Simulation summary

SevenNet-l3i5 (machine-learned potential) predicts that TaSi2C3 (#156) has a softest optical mode frequency at q = 0 (negative if unstable) of 45.37 cm^-1.

PET-OMat-S (machine-learned potential) predicts that InGaNSb (#156) has a softest optical mode frequency at q = 0 (negative if unstable) of 51.35 cm^-1.